c-Si, vacancy (V_Si), charge -1, spin 1/2, about C2v symmetry, nucleus: Si with 4 Si at 2.36 to 2.38 Å, 4.05 Å from the atom with the most spin, mean of 2 alike by HSE06 hybrid DFT (remark: not the lowest state that a search found; the ground state is unsure; rough, as it's sensitive to the k-mesh; the isotropic part lacks core polarization) → principal ²⁹Si hyperfine value (smallest in size) -20.5 MHz, principal ²⁹Si hyperfine value (middle in size) -21.3 MHz, principal ²⁹Si hyperfine value (largest in size) -32.8 MHz
α-quartz O₂Si (P3₂21), zirconium-hydrogen pair (Zr_Si–Hᵢ), charge 0, spin 1/2, about C1 symmetry, nucleus: Si with 4 O at 1.61 to 1.62 Å, 4.93 Å from the atom with the most spin by HSE06 hybrid DFT (remark: this charge is never the stable one; the isotropic part lacks core polarization) → principal ²⁹Si hyperfine value (smallest in size) -17.3 MHz, principal ²⁹Si hyperfine value (middle in size) -17.3 MHz, principal ²⁹Si hyperfine value (largest in size) -19.9 MHz
4H-CSi (P6₃mc), boron-fluorine pair (B_C–F_C), 4H polytype, charge +1, spin 1/2, on the quasi-cubic site of C and the quasi-cubic site of C, about C1 symmetry, nucleus: Si with 4 C at 1.87 to 1.89 Å, 2.91 Å from the atom with the most spin by HSE06 hybrid DFT (remark: this charge is never the stable one; the isotropic part lacks core polarization) → principal ²⁹Si hyperfine value (smallest in size) -29.3 MHz, principal ²⁹Si hyperfine value (middle in size) -30.3 MHz, principal ²⁹Si hyperfine value (largest in size) -35.4 MHz
β-N₄Si₃ (P6₃/m), silicon-site yttrium (Y_Si), charge 0, spin 1/2, about Cs symmetry, nucleus: Si with 4 N at 1.70 to 1.73 Å, 1.73 Å from the atom with the most spin by HSE06 hybrid DFT (remark: the isotropic part lacks core polarization) → principal ²⁹Si hyperfine value (smallest in size) 23.4 MHz, principal ²⁹Si hyperfine value (middle in size) 23.7 MHz, principal ²⁹Si hyperfine value (largest in size) 24.7 MHz
sinoite (N₂OSi₂), vacancy on the silicon sublattice (V_Si), charge +1, spin 1/2, about C1 symmetry, nucleus: Si with 1 O at 1.62 Å and 3 N at 1.72 to 1.73 Å, 3.42 Å from the atom with the most spin by HSE06 hybrid DFT (remark: the state is in doubt; the isotropic part lacks core polarization) → principal ²⁹Si hyperfine value (smallest in size) 6.66 MHz, principal ²⁹Si hyperfine value (middle in size) 7.22 MHz, principal ²⁹Si hyperfine value (largest in size) 7.74 MHz
zircon-type HfO₄Si, vacancy on the hafnium sublattice (V_Hf), charge -3, spin 1/2, about Cs symmetry, nucleus: Si with 4 O at 1.58 to 1.66 Å, 3.24 Å from the atom with the most spin by HSE06 hybrid DFT (remark: this charge is never the stable one; the isotropic part lacks core polarization) → principal ²⁹Si hyperfine value (smallest in size) 0.03 MHz, principal ²⁹Si hyperfine value (middle in size) 1.03 MHz, principal ²⁹Si hyperfine value (largest in size) 1.13 MHz
zinc-blende SiGe (F-43m), B on Ge's site next to a vacancy of Si, an ordered alloy, charge 0, spin 1/2, about Cs symmetry, nucleus: Si with 4 Ge at 2.40 to 2.41 Å, 6.08 Å from the atom with the most spin, mean of 2 alike by HSE06 hybrid DFT (remark: the isotropic part lacks core polarization) → principal ²⁹Si hyperfine value (smallest in size) -9.79 MHz, principal ²⁹Si hyperfine value (middle in size) -10.2 MHz, principal ²⁹Si hyperfine value (largest in size) -17.5 MHz